First-principles data

| compound | case | functional | remark | (0/-1) charge transition level above the VBM of 4H-SiC [eV] |
|---|---|---|---|---|
| Si3≡C• dangling bond near the SiO<sub>2</sub>/4H-SiC polar-face interfaces, model 2 | depth 1.0 Å in the 4H-SiC, SiO<sub>2</sub> on C-face (000-1), interface 2 | DFT-r2SCAN | one site in one model; the same calculation in HSE06 failed its lab check | 1.21 |